Computed values

We ran optB88-vdW//rev-vdW-DF2 on the splitting of CHCHC* into CHC* and CH* on the TaSi2(10-12) surface with silicon as the outermost layer (remark: not checked against measurements; the surface itself rearranges) and found that its reaction energy with each species adsorbed separately is 0.26 eV.